With r2SCAN+rVV10//rev-vdW-DF2, we obtain for SiI2 adsorbed on Ni-terminated δ-Ni2Si(100) (axes b < a < c) precovered with 13.4 Si per nm² (1.05 nm² cell) (remark: the same calculation in rev-vdW-DF2 missed its lab check on clean surfaces; the surface itself rearranges) an adsorption energy, with more negative values meaning stronger binding of -2.71 eV.
Calculations on interstitial H (charge +1) in amorphous In-Ga-Zn oxide (In:Ga:Zn = 4:1:1) with r2SCAN (remark: not checked against measurements; a learned potential made the glass; without the cell's charged background, about 0.2 eV higher per unit of positive charge; with the core hole its sign may differ; some sites aren't minima in HSE06; some sites include a lasting rearrangement of the glass) yield a site-averaged initial-state chemical shift of the O 1s binding energy (mean for O up to 4 Å from the defect, OH groups excluded, relative to their own defect-free values, 30 defect sites) of 0.09 eV, an initial-state O 1s binding energy shift (averaged over non-hydroxyl O within 4 Å of the defect, relative to the same atoms in the defect-free structure, minimum of 30 sites) of -0.12 eV and an initial-state O 1s core-level shift (CLS) in binding energy, averaged over non-OH O within a 4 Å radius of the defect versus the same atoms in the pristine host, highest among 30 defect sites of 0.27 eV.
With r2SCAN+rVV10, we obtain for the band of the scissor of NH2 bonded to Mo and N (one mode per cell) at the reacting site after the step N2H4 → NHNH2* + H* (N2H4 dissociates at a bond to H) on Mo(110) with no preadsorbed species (simulation cell of 1.1 nm²) (remark: such values missed their lab check in r2SCAN+rVV10; the product may have lower forms) a harmonic vibrational wavenumber ν̃ of 1595 cm-1 and a harmonic vibrational frequency upon H-to-D isotopic substitution of 1173 cm-1.
With HSE06, we obtain for the H interstitial neighboring a Sr-for-La substitution in A-type lanthanum oxide (charge -1, spin 1/2, about Cs symmetry, nucleus: Sr with 7 O at 2.44 to 2.87 Å and 1 H at 2.71 Å, part of the defect, 2.71 Å from the atom with the most spin) (remark: this charge is never the stable one; the isotropic part lacks core polarization) an a$_{iso}$(⁸⁷Sr) of 3.42 MHz and a ⁸⁷Sr anisotropic hyperfine coupling b (A∥ = a + 2b) of -0.10 MHz.
Calculations on S diffusion along the Σ13 (431)[-111] symmetric tilt grain boundary in fcc Cu with RPBE (remark: the same calculation in r2SCAN missed its lab check) yield a segregation energy relative to the most stable site in bulk Cu (negative = favourable) of -0.93 eV.
Calculations on a surface Al atom (bonded to F and 3 N; 1.7 Å below the adsorbate-free surface's top heavy atom; one of 3 alike) beside intact adsorbed SiMe3Cl on AlN(0001) surface with three F atoms per four surface Al atoms (surface concentration Γ = 1.00 nm⁻²) with PBEsol ΔSCF on r2SCAN+rVV10 geometries (remark: its lab check passed, but had no case like this; the slab has an unscreened polarization field; the slab's own field lowers the top's lines by roughly 0.55 eV against the substrate's; at best metastable, as a reacted form is lower; a bond of the surface opens) yield an Al 2p3/2 core-level shift with respect to the substrate line of -0.32 eV.
With ωB97M-V//ωB97X-D3(BJ), we obtain for the gas-phase dissociation Ti(OMe)3(OSiMe3)⁻ → Ti(OMe)3 + OSiMe3⁻ (remark: not checked against measurements) a reaction energy for dissociation at 0 K of 2.43 eV.
Calculations on the reaction F* + H* → HF(g) (recombinative desorption) at an adatom and the nearest rest atom (Ge-F and Sn-H) on otherwise clean Ge(111)-2x2 adatom structure (surface supercell of 1.66 nm²) with transition-state theory on r2SCAN+rVV10 (remark: this method missed its lab check on barriers) yield a log10[k(300 °C)/s⁻¹] of 3.1, a log10[k(400 °C)/s⁻¹] of 4.6 and a log10[k(500 °C)/s⁻¹] of 5.7.